Compound  Symmetry  Functional  Result
TlYSn2Br8  P2/m  r2SCAN+rVV10  Y–Br nearest-neighbor distance 2.80 Å; Sn–Br nearest-neighbor distance 2.88 Å; Tl–Br nearest-neighbor distance 3.19 Å
CaCrF5  Immm  r2SCAN+U  mh* along c 29 m_0; hole eff. mass (b direction) 34 m_0